When Si2CSn (space group Pmm2) is calculated with PET-OMat-S (machine-learned potential), the lowest optical phonon at the zone centre (negative if imaginary) is -350.1 cm⁻¹.
We ran PBEsol on Cr3Si-type Mo$_3$Si (+1.5% equibiaxial strain in (001)) and found that its reflectance at 589 nm is 56.72 %, its refractive index at 589 nm is 4.171, its extinction coefficient at 589 nm is 3.436, its refractive index at 193 nm is 1.658 and its extinction coefficient at 193 nm is 2.693.